Simulation summary

Formula & Symmetry & Case & Theory & Remark & Result \\
\hline
W-for-Ga substitution with extra F near the interface of a-SiO₂ capping a-InGaZnO₄ (model 2) & - & 4.0 Å into the amorphous InGaZnO4 from interface 1 & HSE06 & one site in one model; includes a wider rearrangement of the stack; an unsure charge correction; not checked against measurements & binding energy versus interstitial F 7.0 Å into amorphous InGaZnO₄, positive if bound, p-type limit with E_F at the a-InGaZnO₄ VBM -2.14 eV; binding energy (positive if bound) relative to interstitial F 7.0 Å into the amorphous InGaZnO₄, Fermi level at mid-gap of amorphous InGaZnO₄ 0.94 eV; binding energy versus interstitial F 7.0 Å into amorphous InGaZnO₄, positive if bound, n-type limit with E_F at the a-InGaZnO₄ CBM 0.94 eV \\
aqueous-phase HF attack cleaving the Zr–N linkage of the ZrF₃-NHZr(OH)₃ cluster representing an oxidized zirconium nitride surface & - & 3 further explicit waters, etchant at 1 mol/L, a path on which the metal first binds the new group & LC-ωPBE-D3(BJ)/SMD//B3LYP-D4 & this method missed its lab check; the metal has fewer neighbors than in many solids, so may react far more easily than its film; the metal may hold too few waters; ωB97M-V's barriers on metals are below measured ones; forms with a further bridge, which can be much lower, were left out & ΔG‡ at 25 °C (maximum rise in G from the reactants or any prior minimum) 64.2 kJ/mol; log10 of the per-bond transition state theory rate in s⁻¹ at 25 °C in 1 M etchant 1.5 \\
F on O's site in amorphous In-Ga-Zn oxide (In:Ga:Zn = 5:1:6) & - & at an O site originally bonded to Zn at 2.02 Å, Zn at 2.03 Å, In at 2.17 Å, In at 2.19 Å, Fermi level at the conduction band minimum, against ½F2 and ½O2 & r²SCAN & a learned potential made the glass; not checked against measurements; one site in one model & energy required to form the defect in charge state +1 -1.52 eV \\
TS2 for cleavage of the Ta–O bond of the Ta₂O₅ model cluster TaO(OH)₂-OTaO(OH)₂ by HF in water & - & 3 further explicit waters, etchant at 1 mol/L, a path on which the metal first binds the new group; at this point: 2 H transfers & ωB97M-V/SMD//B3LYP-D4 & - & Wiberg bond index (WBI) for the Ta-O bond to the departing group 0.67; central Ta atomic charge (IAO) 2.03 e; IAO partial charge of the leaving oxygen atom -0.85 e \\
gaseous VH4 & - & name: vanadium tetrahydride & PBE0-D3(BJ)//ωB97X-D3(BJ) & not checked against measurements & first vertical ionization energy 9.49 eV; adiabatic ionization potential with rearrangement of the cation 6.47 eV; VEA 2.18 eV; adiabatic EA 2.50 eV; VDE of the anion 2.70 eV \\
NH3 adsorbed on Mo(110) precovered with 7.1 NH per nm² & - & 1.12 nm² cell & rev-vdW-DF2 & the layer rearranges into a lower form than its reference; the search may have missed a lower arrangement of the layer & shortest interfacial N–Mo bond, adsorbate N to surface Mo 2.32 angstrom; length of the N–H bond in the adsorbed state 1.03 angstrom \\
bare Cu2O(111) & - & ordered monolayer of the thiol C11H22S (R-SH → RS* + H*, R = undec-10-enyl, H* on a surface anion), 4.84 molecules per nm², 3 per cell & BEEF-vdW on rev-vdW-DF2 geometries & this kind of calculation missed its lab check; such changes were mostly too negative; a non-stoichiometric surface may be more stable; the molecules pull a cation off the surface, and may etch it & WF shift vs. uncoated substrate (flat-band vacuum-level step) -0.93 eV \\
isolated system of one neutral oxygen atom and one neutral yttrium atom & - & lowest electronic state found, relative to the separate atoms & scalar-relativistic MP2 & not checked against measurements & E_int at R = 0.3 Å 2542.8 eV; E_int at R = 0.35 Å 1731.3 eV; E_int at R = 0.4 Å 1218.4 eV; E_int at R = 0.45 Å 884.3 eV; E_int at R = 0.5 Å 658.7 eV; E_int at R = 0.6 Å 381.5 eV \\
fluorosilicate glass (SiOF) with 7% F (modelled as Si36F8O68) & - & reaction Si-F + H2 → Si-H + HF of one molecule with one Si-F bond, at one 1.58 Å bond picked as typical, with the attacked Si bonded to F at 1.58, O at 1.61, O at 1.61 and O at 1.61 Å, and the leaving F to 1 Si & r2SCAN+rVV10 & not checked against measurements; the glass is a bond-switching model & energy of the pre-reaction complex relative to the gas-phase molecule and the bare glass -0.12 eV \\
bare W(110) & - & HfCl4 adsorbed on a full inhibitor layer of pyrrole (bound by pyrrole → C4H4N* + ½ H2; 4.7 per nm²), less one molecule per cell,, 1.48 nm² cell, gas at 10 Pa & transition-state theory on r2SCAN+rVV10 & not checked against measurements; with estimated vibrations & log10 of the equilibrium fractional coverage of the molecular (non-dissociated) precursor state at 250 °C, ignoring its reactions -0.2 \\
C₄F₁₀(g) dissociating to C₂F₅(g) + C₂F₅(g) & - & parent molecule: decafluorobutane & r2SCAN-D4//ωB97X-D3(BJ) & not checked against measurements & bond dissociation energy D_0 3.38 eV \\
amorphous InGaZnO₄ with 6.9 OH/nm² & - & band of the O-H stretch of OH bonded to two Zn (the lower in wavenumber of 2 such; one mode per cell), 1.2 nm² cell & PBEsol & such values missed their lab check in r2SCAN+rVV10; one small patch, and a learned potential made the glass & harm. freq. 3641 1/cm \\
α-cristobalite SiO2(101) with 2.4 OSiMe3 and 2.4 OH per nm² & - & N atom (in F2N; bonded to 2 F, and to C of the surface) of reacted NF3 (split into CH3F2N (with CH3 from the slab, with no bond to the surface) and F (on Si)), coverage 0.61 per nm² & HSE06 ΔSCF on r2SCAN+rVV10 geometries & not checked against measurements; one of several forms of this termination; other products may be lower; less sure, as electrons probably drifted into a level that the hole pulls down & ΔE_B(N 1s) relative to N bound to 3 F in NF₃(g) -5.39 eV \\
hydroxylated anatase TiO₂(001) (4.7 terminal OH nm⁻²) & - & reaction O-H* + ZnEt2 → O-ZnEt* + C2H6 (first ligand exchange), 1.28 nm² cell & r2SCAN+rVV10 & this method missed its lab check on barriers & transition-state energy relative to the adsorbed state 0.29 eV; ΔE‡ measured from the infinitely separated reactants -0.43 eV; activation energy of the reverse reaction starting from the adsorbed products 1.67 eV; max(E_j − E_i) over all states i and later states j of the reaction path, including the desorbed state 0.29 eV \\
copper dialuminide & I4/mcm & diffusion of interstitial F, at the highest saddle for diffusion along [001], F next to 4 Al & r²SCAN & - & d_min(F-Al) 2.10 angstrom; F offset from the nearest ideal Al position 1.81 angstrom; site-to-site distance d for the F jump 2.40 angstrom \\
beta-Si3N4 & P63/m & interstitial Si, net spin 1 μB at charge -3 and 0 μB at charge -4, in a metastable form at charge -4 & HISS & an unsure charge correction; this method missed its lab check & charge-state transition level (-3/-4) referenced to the VBM 6.26 eV; charge-state transition level (-3/-4) under the CBM 0.37 eV \\